Computed values

| compound | case | method | remark | common logarithm of the rate constant in s⁻¹ for the adsorbed reactant to cross the barrier at 400 °C | common logarithm of the rate constant in s⁻¹ for the adsorbed reactant to cross the barrier at 600 °C | common logarithm of the rate constant in s⁻¹ for the adsorbed reactant to cross the barrier at 800 °C | common logarithm of the rate constant in s⁻¹ for the adsorbed reactant to cross the barrier at 1000 °C |
|---|---|---|---|---|---|---|---|
| Si(001)-(2×1) with all other surface sites capped by Cl | reaction H2S(g) → SH* + H* (dissociative adsorption) at the two atoms of one dimer (bare Si and bare Si), in-plane supercell area 2.36 nm² | transition-state theory on HSE06-D3(BJ)//r2SCAN+rVV10 with a ωB97M-V cluster correction | r2SCAN+rVV10 missed its lab check on barriers | 9.9 | 10.5 | 10.9 | 11.2 |